formula & symmetry & functional & states at Fermi level with spin-orbit coupling [per eV per atom] \\
\hline
Hf3Ti2In4 & C2/m & r²SCAN & 0.50 \\